Computed values

- Pa-3 PtP2(100) on I-42d ZnSiAs2(100): r2SCAN+rVV10 work per unit area to separate the interface into two free surfaces 1.14 J/m², shortest interfacial contact distance 2.41 Å, interface dipole barrier 0.472 eV
- PbTiO3(100) (P4mm)/CaS(100) (Fm-3m) junction: r2SCAN+rVV10 work per unit area to separate the interface into two free surfaces 1.74 J/m², shortest interfacial contact distance 2.43 Å, interface dipole barrier -0.280 eV